| Crystal | System | Functional | Remark | Result |
|---|---|---|---|---|
| bare TiN(100) | reaction C8H17S* → C8H16 + SH* at a full inhibitor layer of 1-octanethiol (bound by OctSH → C8H17S* + ½ H2; 5.6 per nm²), 1.78 nm² cell | r²SCAN+rVV10 | - | length of the new H-S bond in the product 1.35 Å |
| bare W(110) | reaction C8H10N* + H2 → PhNMe2 + H* at a full inhibitor layer of N,N-dimethylaniline (bound by PhNMe2 → C8H10N* + ½ H2; 2.0 per nm²), 1.48 nm² cell, gas at 10 Pa | transition-state theory on optB88-vdW//r²SCAN+rVV10 | r2SCAN+rVV10 missed its lab check on layers' densities and losses; other bonds change too | log10 of the reverse rate constant in s⁻¹ (250 °C) -2.3; Arrhenius activation energy of desorption of the gaseous product (250 °C) 2.76 eV; log10 of the rate constant of desorption of the gaseous product in s⁻¹ (250 °C) -5.7 |
| clean amorphous HfO$_{2}$ | reaction Mo(CO)6 → Mo(CO)5* + CO, 1.19 nm² cell | HSE06-D3(BJ)//r²SCAN+rVV10 | not checked against measurements; one patch of a glass that a learned potential made | reaction energy (from the separated reactants to the adsorbed products) -0.87 eV; reaction energy (from the separated reactants to the separated products) -0.57 eV; desorption energy of the gaseous product 0.30 eV |
| amorphous SiO$_{2}$ with 4.1×10¹⁴ OH/cm² | reaction [C8H17O3P]H* + HfCp(NMe2)3 → [C8H17O3P]Hf(C5H5)(NMe2)2* + HNMe2 (HfCp(NMe2)3 = (cyclopentadienyl)tris(dimethylamido)hafnium) at a full inhibitor layer of octylphosphonic acid (bound by OctPO3H2 + OH* → PC8H18O3* + H2O; 4.1 per nm²), 1.45 nm² cell, gas at 10 Pa | transition-state theory on HSE06-D3(BJ)//r²SCAN+rVV10 | not checked against measurements; from a constrained structure, not a true saddle; one patch of a glass that a learned potential made; the slab has a lower form; with estimated vibrations | Arrhenius activation energy of the reaction from the adsorbed state (250 °C) 5.05 eV; log10 of the rate constant of the reaction from the adsorbed state in s⁻¹ (250 °C) -38.4; log10 of the reaction probability per collision (250 °C) -52.1 |